First-principles data

r2SCAN molecular dynamics predicts that the recoil ejection of Sr from the surface of bare tetragonal SrTiO3(001), TiO2-ended (21.69 eV primary knock-on atom Sr, 1.85 Å deeper than the outermost atom, 12 Sr–O bonds to the slab, directed along the normal toward vacuum, 1.21 nm² cell, 0 K, one simulation) has a force pulling the Sr back (at 139.5 fs) of 1.37 eV/Å, a force pulling the Sr back (at 160.5 fs) of 0.92 eV/Å and a force pulling the Sr back (at 184.5 fs) of 0.38 eV/Å.